Crystal; Space group; Case; Functional; Remark; Result; lab value
Y5HfP6; C2/m, monoclinic; -; MS-B86bl; -; density of states within about 0.4 eV of the Fermi level 0.174 states/eV per atom; -
IrSi (iridium monosilicide); P21/c, monoclinic; (0 1 0) facet, slab thickness = 6.8 Å; HISS; doubtful: it includes the strain energy of another functional's geometry; surface energy 2.39 J/m2; -
NaAgCdSe2; P3m1; (11-20) surface, 6.5 Å film; hybrid DFT (HSE06); -; calculated smallest direct gap 2.485 eV; -
NaAsS2; C2/c, monoclinic; (0 0 1) facet, slab thickness = 13.7 Å; hybrid DFT (HSE06); -; "mean distance to the nearest neighbour 2.393 Å; distance between the film's outermost nuclei 11.23 Å; shortest distance between two atoms 2.165 Å"; -
CaLa2Ag6; P6/mmm; (10-10) surface, 7.1 Å film; hybrid DFT (HSE06); doubtful: it includes the strain energy of another functional's geometry; surface energy 0.91 J/m2; -
CuHf2Bi3; P-4m2; neutral Hf interstitial, 24-atom cell; r²SCAN+SOC; -; density of states within about 0.4 eV of the Fermi level 0.521 states/eV per atom; -
CoSO4; Pnma; F substituting for O (3-fold site), 1 in 32; DFT (r2SCAN); not the ground state; "net spin moment of the cell 23 μB; largest spin moment on one atom 2.630 μB"; -
Yb2Co3NiSi4; C222; -; AM05; doubtful: it includes the strain energy of another functional's geometry; energy of mixing from YbNi2Si2 and YbCo2Si2 in the I4/mmm structure 6.929 meV/atom; -
NaAl11N12; P1, triclinic; two dopants in close proximity; hybrid DFT (HSE06); doubtful: the run may have ended in a false, metastable or unconverged electronic or spin state; net spin moment of the cell 2 μB; -
MgSc2Zn; P4mm; (110) surface, 4.4 Å film; DFT (r2SCAN); -; density of states within about 0.2 eV of the Fermi level 1.101 states/eV per atom; -
Ti4Ga5Sn; P4/m, tetragonal; -; MACE-MPA-0 (machine-learned potential); -; lowest optical phonon at the zone centre (negative if imaginary) 100.7 cm⁻¹; -
Zr3Ti2N5; Immm; -; DFT (PBEsol); -; volume 10.8 Å³/atom; -
Rh2AgSe4; I41/amd, tetragonal; -; DFT (r2SCAN); -; "lattice constant a 7.477 Å; lattice constant c 10.59 Å"; -
Ti2NbVO8; Imm2; -; DFT (PBEsol); -; volume 10.6 Å³/atom; -
VMo2TaS8; P-6m2, hexagonal; neutral Ta-on-Mo antisite (Ta_Mo), periodic cell with 36 atoms; rVV10; -; "mean outward shift of the defect site's first shell of neighbours 0.029 Å; largest shift of a host atom 0.031 Å"; -
In3NPSb; Cm, monoclinic; neutral vacancy on the In sublattice (V_In) (site 5 of 6), periodic cell with 36 atoms; DFT (r2SCAN); -; density of states within about 0.4 eV of the Fermi level 0.131 states/eV per atom; -
CuBSe2; Pna21, orthorhombic; (0 1 0) facet, slab thickness = 3.7 Å; N12-SX; -; ionization energy 5.54 eV; -
SrScAgTe2Se; Cmc21, orthorhombic; -; DFT (r2SCAN); -; mean electron mass 0.77 m_e; -
Ba2Au3Ga4Ge; P-4m2; -; hybrid DFT (HSE06); -; density of states within about 0.4 eV of the Fermi level 0.427 states/eV per atom; -
Al2SiTe; I-42d; Ge substituting for Al, 1 in 16; TASK; doubtful; "net spin moment of the cell 0.326 μB; largest spin moment on one atom 0.074 μB"; -
CaRhP; P213, cubic; substitutional C impurity at the P site (C_P), 1 in every 8 substituted; DFT (PBEsol); -; density of states within about 0.4 eV of the Fermi level 0.379 states/eV per atom; -
YNi2CuGa4; R-3m, rhombohedral; (10-10) facet, slab thickness = 3.5 Å; hybrid DFT (HSE06); -; density of states within about 0.2 eV of the Fermi level 0.441 states/eV per atom; -
NbMo3Se7Te; P1, triclinic; substitutional Al impurity at the Mo site (Al_Mo) (next to 5 Se and 1 Te), 1 in every 6 substituted; rev-vdW-DF2; doubtful: it includes the strain energy of another functional's geometry; substitution energy 2.01 eV; -
Au3Cu7; C2/m, monoclinic; (1 0 0) facet, slab thickness = 6.6 Å; DFT (r2SCAN); -; density of states within about 0.2 eV of the Fermi level 0.309 states/eV per atom; -
TiAg8; I4/mmm, tetragonal; -; PET-OMat-S (machine-learned potential); -; bulk modulus 90 GPa; -
HfNi4P2; P42/mnm; neutral P vacancy, 28-atom cell, from the pure elements; r²SCAN+rVV10; -; defect formation energy 3.53 eV; -
CaMgTeSO8; P3m1, trigonal; -; DFT (r2SCAN); doubtful; hole mass (harmonic mean over directions) 4.257 m_e; -
Bi8Se5Cl; Cm, monoclinic; two dopants in close proximity; HSE06+D3(BJ); -; calculated gap between filled and empty levels 0.000 eV; -
Sr3Au2Sn; P4/mmm, tetragonal; (1 0 1) facet, slab thickness = 3.6 Å; DFT (r2SCAN); doubtful; density of states within about 0.2 eV of the Fermi level 0.685 states/eV per atom; -
CuInS2 (copper indium sulfide); R3m, rhombohedral; (11-20) facet, slab thickness = 7.8 Å; DFT-LDA; -; electron affinity 4.75 eV; CuInS2 (chalcopyrite, I-42d): electron affinity 4.04 eV
LaZr4Se8; R-3m; S substituting for Se (3-fold site), 1 in 16; DFT (PBEsol); -; density of states within about 0.4 eV of the Fermi level 0.399 states/eV per atom; -
Ba2LaTaO6; R-3; Sc substituting for Ba, 1 in 8; hybrid DFT (HSE06); -; "lattice constant a 6.117 Å; lattice constant c 14.65 Å; mean distance from the doped site to its 3 nearest neighbours 2.155 Å; change in volume per atom -1.700 %"; -